Simulation summary

| crystal | method | remark | formation energy (against Al(s), CH4(g) and H2(g)) [eV] |
|---|---|---|---|
| adsorbed Al(CH3)2 on Al/Ru-terminated RuAl(110) | rev-vdW-DF2 | this method missed its lab check; some starts fell apart, so it may be short-lived | -0.46 |